Calculated properties

Ti$_2$Ca$_2$SrO$_7$ (Cmc2$_1$) by DFT-r2SCAN -> wavenumber of the strongest IR band 174 cm⁻¹, band strength A of the most intense infrared absorption 4693 km/mol per formula unit, ΣI_IR/V (all modes) 131.84 km/mol per Å³, fraction of the total IR intensity in the strongest line 24 %, maximum zone-center phonon frequency without the nonanalytic correction 820 cm⁻¹
GeS (Cmc21) by r2SCAN+rVV10 (remark: with a line 81% as strong at 277 cm⁻¹) -> wavenumber of the strongest IR band 225 cm⁻¹
AlVO4 (P-1) by DFT-r2SCAN (remark: with a line 91% as strong at 703 cm⁻¹) -> wavenumber of the strongest IR band 732 cm⁻¹
MgZnTi2O6 (R3) by DFT-r2SCAN -> wavenumber of the strongest IR band 534 cm⁻¹, band strength A of the most intense infrared absorption 2755 km/mol per formula unit, ΣI_IR/V (all modes) 113.71 km/mol per Å³, fraction of the total IR intensity in the strongest line 24 %, maximum zone-center phonon frequency without the nonanalytic correction 710 cm⁻¹
PdGeF$_6$ (R-3) by DFT-r2SCAN -> wavenumber of the strongest IR band 578 cm⁻¹, band strength A of the most intense infrared absorption 856 km/mol per formula unit, ΣI_IR/V (all modes) 22.34 km/mol per Å³, fraction of the total IR intensity in the strongest line 38 %, maximum zone-center phonon frequency without the nonanalytic correction 639 cm⁻¹
CaMn2O4 (Pbcm) by r2SCAN+U (remark: with a line 98% as strong at 458 cm⁻¹) -> wavenumber of the strongest IR band 551 cm⁻¹
Zn(OH)Cl (P63mc) by r2SCAN+D3 (remark: with a line 93% as strong at 755 cm⁻¹) -> wavenumber of the strongest IR band 3682 cm⁻¹